Simulation summary

the Mn-Fe compound MnFe [Pmma] was studied in r²SCAN, where its density equals 6.88 g/cm³, its energy above competing phases equals 138 meV/atom, its cohesive energy equals 3.81 eV/atom and its states at Fermi level equals 0.57 per eV per atom.
A phosphorus-for-sulfur substitution in zinc aluminum sulfide (ZnAl₂S₄) [Fd3̄m] was studied in the study of a defect (r2SCAN, against HSE06's band edges, with one trapped carrier's self-interaction removed), where its defect's formation energy in mid-gap, under the growth that favours it equals 1.36 eV.
Bi₃O₂S₃ [I4/mmm] was studied in HSE06, where its computed band gap equals 0.87 eV.
the Lu-Sc-W-Ru compound LuSc₂WRu₄ [R3̄m] was studied in r²SCAN, where its bulk modulus equals 183 GPa.
Hf2O3Se [P4/nmm] was studied in HSE06, where its computed band gap equals 2.65 eV.
The (001) facet of VO(AsO₄)·3H₂O [P4̄] was studied in HSE06, with the vacuum from r2SCAN+rVV10, where its ionisation energy by HSE06 equals 8.88 eV and its electron affinity by HSE06 at the most stable face equals 5.01 eV.
Within r2SCAN+rVV10, Ba4NbBi4 [P42/nmc] is found to have an energy of formation of -0.82 eV per atom.
Y₄SrSi₃O₁₃ [P2₁/m] was studied in r²SCAN, where its depth of the self-trapped electron's level equals 2.90 eV, its electron self-trapping energy equals 0.71 eV and its depth of the level of an electron self-trapped on Y equals 2.90 eV.
Within G0W0 from r2SCAN, IrAsTe [P2₁3] (start: r²SCAN) is found to have a least direct gap by G0W0 from r2SCAN of 1.91 eV and an excess of the least direct gap over the band gap by G0W0 from r2SCAN of 0.63 eV.
Ga₂ZnBeLi₂As₄ [P4̄m2] was studied in r2SCAN+rVV10, where its density equals 4.82 g/cm³ and its cohesive energy equals 3.20 eV/atom.
Within r²SCAN, TmIrGa [Pnma] is found to have a shear modulus of 38 GPa and a Young's modulus of 104 GPa.
Within r²SCAN, the (101̄) facet of magnesium chromium vanadium nitride (Mg₂CrVN₄) [P2/m] is found to have a surface energy of 1.15 J/m².
the Ho-Al compound HoAl₃ [R3̄m] was studied in r²SCAN (remark: 4f moments left out), where its net moment equals 0.00 μB per atom.
rubidium sodium lutetium oxide (RbNaLu₂O₄) [P6̄m2] was studied in r²SCAN, where its volume equals 14.7 Å³ per atom.
Within r²SCAN, the neutral nitrogen vacancy in Ba₃BN₃ [P4/mmm] is found to have a change of the net moment by a vacancy of 0.00 μB.
Within GGA-PBEsol, silver tantalum vanadium oxide (AgTa₃V₂O₁₃) [R3̄c] is found to have a density of 6.87 g/cm³ and an energy above competing phases of 77 meV/atom.